DFT results

monoclinic ordered Hf$_{0.5}$Zr$_{0.25}$Ti$_{0.25}$O$_2$ (Pm), biaxially strained by +3% in the (001) plane, cell otherwise fixed; PBEsol; mean nearest-neighbour (NN) spacing 2.022 Å; minimum first-shell coordination distance d$_{min}$ of Hf 2.044 Å; longest Hf bond length in the first coordination shell 2.392 Å
orthorhombic PdPtSi$_2$ (Pmn2$_1$), biaxially strained by +1.6% in the (001) plane, cell otherwise fixed; LDA; mean nearest-neighbour (NN) spacing 2.427 Å; minimum first-shell coordination distance d$_{min}$ of Pt 2.437 Å; longest Pt bond length in the first coordination shell 2.912 Å
tetragonal ordered Ta$_{0.5}$Nb$_{0.5}$Pt$_3$ (P4/mmm), at the lattice parameters of TaNbCo$_6$; PBE; mean nearest-neighbour (NN) spacing 2.568 Å; average distance from the Pt site to its 12 nearest neighbors 2.568 Å
trigonal SnTiS$_2$Se$_2$ (P3m1), at the lattice parameters of ZrSnS$_2$Se$_2$; rev-vdW-DF2; mean nearest-neighbour (NN) spacing 2.607 Å; average distance from the Ti site to its 6 nearest neighbors 2.605 Å
Nb$_2$SnTe$_6$, two-dimensional structure; PBEsol; mean nearest-neighbour (NN) spacing 2.819 Å; vertical distance between the top and bottom atoms 4.308 Å; unit cell dimension a 3.455 Å; lattice parameter b 22.31 Å; average first-shell bond length around the Te site 3.067 Å
monoclinic ordered W$_{0.5}$Mo$_{0.5}$O$_3$ (Pm), +0.75% shear deformation between [100] and [010]; rev-vdW-DF2; mean nearest-neighbour (NN) spacing 1.788 Å; minimum first-shell coordination distance d$_{min}$ of W 1.713 Å; longest W bond length in the first coordination shell 2.037 Å
orthorhombic tantalum(V) oxide (Ta$_2$O$_5$) (Cmmm), biaxially strained by +1.6% in the (001) plane, cell otherwise fixed; PBEsol; mean nearest-neighbour (NN) spacing 1.955 Å; minimum first-shell coordination distance d$_{min}$ of Ta 1.928 Å; longest Ta bond length in the first coordination shell 2.231 Å
trigonal Mg$_2$Li (P$\bar{3}$m1), [11$\bar{2}$0] axis strained by +2.25%, remaining dimensions unchanged; PBEsol; mean nearest-neighbour (NN) spacing 3.092 Å; minimum first-shell coordination distance d$_{min}$ of Li 3.050 Å; longest Li bond length in the first coordination shell 3.219 Å